[PBEsol] Al2As5Ga5Sb2 in Cm, neutral V_Sb (next to 4 Ga), calculated in a cell of 42 atoms: computed energy of the lowest unoccupied state relative to the highest occupied state = 0.000 eV
[HSE06] Cd3MgO4 in Cmmm, neutral V_Mg, calculated in a cell of 32 atoms: computed energy of the lowest unoccupied state relative to the highest occupied state = 0.000 eV, largest local spin magnetic moment μ_spin = 0.206 μB
[HSE06] Mg5Ni3O8 in R-3m, neutral V_Mg (site 3 of 3), calculated in a cell of 32 atoms: computed energy of the lowest unoccupied state relative to the highest occupied state = 1.694 eV, total magnetization of the cell = 10 μB, largest local spin magnetic moment μ_spin = 1.701 μB
[HSE06+D3(BJ)] BrCl3W in C2/m, Se_Br, 1 out of 6: computed energy of the lowest unoccupied state relative to the highest occupied state = 0.793 eV, largest local spin magnetic moment μ_spin = 0.668 μB